Task: estimate the phonons alone in r2SCAN, at 300 K result for ThRu2Si2 (I4/mmm, no. 139).
Answer: mean free path of electrons at 300 K in r2SCAN 8.5 nm

Task: estimate the phonons alone in r2SCAN, at 300 K result for SrPd2Al3 (P6/mmm, no. 191).
Answer: mean free path of electrons at 300 K in r2SCAN 7.0 nm

Task: estimate the phonons alone in r2SCAN, at 300 K result for Sc2ON (R-3m, no. 166).
Answer: mean free path of electrons at 300 K in r2SCAN 10.4 nm

Task: estimate the phonons alone in r2SCAN, at 300 K result for YbCuGe (P6_3/mmc, no. 194).
Answer: mean free path of electrons at 300 K in r2SCAN 3.7 nm